RPBE run on L12 scandium trialuminide in Pm-3m, #221, Co at the Al position (Co(Al)) (remark: not checked against measurements) finished: strain derivative of the defect formation energy for uniaxial stress along [100] (tensile strain positive), maximum over defect orientations = 31 meV/%